DFT results

r²SCAN+rVV10 gives MoP (10-11) on top of ZnGeP2 (110) (remark: this method failed a lab check: work of separation) a separation work of 2.21 J/m².
r²SCAN+rVV10 predicts that La2Hf2O7 (110) on top of cubic C (110) has a shortest nearest-neighbour distance across the interface of 1.38 Å.
r²SCAN+rVV10 with HSE06 band edges gives CaTiO3 (100)/NiSi3P4 (102) a band offset VBM(CaTiO3) − VBM(NiSi3P4) of -3.64 eV and a band offset CBM(CaTiO3) − CBM(NiSi3P4) of -0.63 eV.
r²SCAN+rVV10 predicts that Imma SiB3(010) on Imma Zn2SnO4(100) [spinel (110)] has a separation work of 3.41 J/m², a shortest nearest-neighbour distance across the interface of 1.50 Å and an interface dipole potential of 1.01 eV.
r²SCAN gives the a-HfO2–crystalline Ti3ZrN4 interface, with 4.5 O/nm² at the interface (remark: a learned potential made the glass; this method failed its lab check) an effective gate work function φm,eff of 4.738 eV.
r²SCAN with HSE06 band edges predicts that PtTe2 on AlGaN2(0001) (remark: this method failed its lab check) has a Schottky barrier Φn of 0.90 eV and a Schottky barrier Φp of 3.29 eV.
r²SCAN+rVV10 predicts that MgGeP2 (110) on top of CuAlSe2 (110), fit 3 has a separation work of 0.77 J/m², a smallest atom-to-atom distance between the two slabs of 2.24 Å and an interface dipole energy of -0.21 eV.
r²SCAN gives the Si0.5Ge0.5/Ge(001) heterojunction with an interfacial Ge or Si atom replaced by Te (1.55×10¹⁴ per cm²) (remark: the alloy is an ordered stand-in) a segregation energy from bulk Ge of -0.19 eV, an energy of segregation to the interface from within Si0.5Ge0.5 of 0.07 eV and a dopant energy difference (Si0.5Ge0.5 interior minus Ge interior) of -0.26 eV.
r²SCAN with HSE06 band edges gives TaNi2 in contact with 6H-SiC (000-1) (remark: this method failed its lab check) a Schottky barrier Φn of 1.13 eV and a Schottky barrier Φp of 1.78 eV.
r²SCAN with HSE06 band edges gives HfIr3 in contact with SiGe (001) (remark: this method failed its lab check) a Schottky barrier Φn of 0.65 eV and a Schottky barrier Φp of 0.39 eV.
r²SCAN+rVV10 predicts that a Pt (001)/SiO2 (110) (rutile structure) stack has a vertical distance across the interface of 1.87 Å.
HSE06 + SOC predicts that the junction between Ge and HgxZn1−xS (x = 0.375), coherently strained to (110)-oriented GaAs (remark: this method failed a lab check: barrier for electrons) has a band offset CBM(Hg0.375Zn0.625S) − CBM(Ge) of -0.436 eV.
r²SCAN predicts that interstitial H at the Au(001)/GaAs(001) interface (1.56×10¹⁴ per cm²) (remark: a lone dopant may differ; an idealized interface; this method failed its lab check on Si and Ge) has an electron barrier height of 0.53 eV and a barrier height for hole injection from the contact of 0.43 eV.
HSE06 + SOC predicts that In0.5625Al0.4375As0.875P0.125/InP on InP(110) has a band offset CBM(InP) − CBM(In0.5625Al0.4375As0.875P0.125) of -0.194 eV, a band offset VBM(In0.5625Al0.4375As0.875P0.125) − VBM(InP) of 0.184 eV, a theoretical band gap Eg of In0.5625Al0.4375As0.875P0.125 of 1.394 eV and a theoretical band gap Eg of InP of 1.384 eV.
r²SCAN+rVV10 with HSE06 band edges predicts that Ag2ZnSnS4 (001)/PdSe (001) has a band offset VBM(Ag2ZnSnS4) − VBM(PdSe) of -0.28 eV and a band offset CBM(Ag2ZnSnS4) − CBM(PdSe) of 0.14 eV.
r²SCAN+rVV10 predicts that CuPd(110) on AlN(10−10) (wurtzite structure) (remark: this method failed its lab check) has an ideal work of separation (W_sep) of 2.47 J/m², a work of adhesion (capped at twice the metal surface energy) of 2.47 J/m² and a Young's contact angle of 75 deg.
r²SCAN+rVV10 predicts that a two-layer As2Te2Se slab has a kn of 39.3 GPa/nm, an interfacial shear stiffness of 12.9 GPa/nm and an interlayer gap measured between outermost atom centers of 3.291 Å.
r²SCAN+rVV10 predicts that RbO (011) on top of MgMoN2 (0001) has a separation work of 0.80 J/m², a shortest nearest-neighbour distance across the interface of 2.03 Å and an interface dipole potential of -3.19 eV.
r²SCAN+rVV10 with HSE06 band edges predicts that La2Zr2O7 (110) with a LaH2 (110) overlayer (remark: this method failed a lab check: a barrier's change between two metals on one substrate) has a Schottky barrier Φn of 1.07 eV and a Schottky barrier Φp of 4.48 eV.
r²SCAN with hybrid band edges predicts that amorphous Nb0.6Zr0.4O1.67N0.42 on 4H-SiC (remark: a learned potential made the glass) has a hole tunneling barrier of 1.326 eV.
r²SCAN+rVV10 with HSE06 band edges predicts that Y2O3 (110) with a WSi2 (101) overlayer (remark: this method failed a lab check: a barrier's change between two metals on one substrate) has a Schottky barrier Φn of 1.84 eV and a Schottky barrier Φp of 3.83 eV.
r²SCAN+rVV10 predicts that P41212 Ti5Si4(100) on Imm2 Cu2GeTe3(010) has a separation work of 2.07 J/m², a shortest nearest-neighbour distance across the interface of 2.31 Å and a contact potential difference Φ(Ti5Si4) − Φ(Cu2GeTe3) of -0.82 eV.
r²SCAN with HSE06 band edges gives ZrNi in contact with β-Ga2O3 (001) (remark: this method failed its lab check) a Schottky barrier Φn of -0.11 eV and a Schottky barrier Φp of 4.30 eV.
r²SCAN+rVV10 with HSE06 band edges predicts that SrCaSn (001)/WSe2 (0001) has a band offset VBM(SrCaSn) − VBM(WSe2) of 1.04 eV and a band offset CBM(SrCaSn) − CBM(WSe2) of 0.24 eV.
r²SCAN+rVV10 gives hexagonal C (0001) on top of TiPtGe (110) (remark: this method failed a lab check: work of separation) a separation work of 0.54 J/m².
r²SCAN+rVV10 with HSE06 band edges gives AlGaAs2 (112) [zincblende (110)]/InGaAs2 (112) [zincblende (110)], fit 2 (remark: not checked against measurements) a band offset VBM(AlGaAs2) − VBM(InGaAs2) of -0.42 eV and a band offset CBM(AlGaAs2) − CBM(InGaAs2) of 0.77 eV.
r²SCAN+rVV10 with HSE06 band edges predicts that R-3c AlF3(01-12) on Fm-3m PbSe(100) has a band offset VBM(AlF3) − VBM(PbSe) of -9.18 eV.
r²SCAN+rVV10 predicts that Fddd Ag2SeO4(011) on F-43m InP(110) has a separation work of 1.14 J/m², a shortest nearest-neighbour distance across the interface of 2.18 Å and an interface dipole potential of 0.00 eV.
r²SCAN+rVV10 with HSE06 band edges gives F-43m ZnS(110) on Fm-3m CaTe(100) a band offset VBM(ZnS) − VBM(CaTe) of -1.41 eV and a band offset CBM(ZnS) − CBM(CaTe) of -0.03 eV.
r²SCAN+rVV10 gives F-43m NbFeSb(100) on Pm-3m SrTiO3(100) a separation work of 2.03 J/m², a shortest nearest-neighbour distance across the interface of 1.81 Å and an interface dipole potential of -0.04 eV.
r²SCAN predicts that Ca2In on Si(110) has an interfacial energy of 0.16 J/m².
r²SCAN with HSE06 band edges predicts that Sn3Y on amorphous ZrO2 (remark: a learned potential made the glass; doubtful) has a Schottky barrier Φp of 4.151 eV.